DFT results

PBEsol, at 300 K with vibrations predicts that ZrNiBi [F-43m] has a mean atomic volume at room temperature from the PBEsol functional with lattice vibrations of 20.04 Å³ per atom. PBEsol, at 300 K with vibrations gives AcRu4P12 [Im-3] a mean atomic volume at room temperature from the PBEsol functional with lattice vibrations of 15.51 Å³ per atom.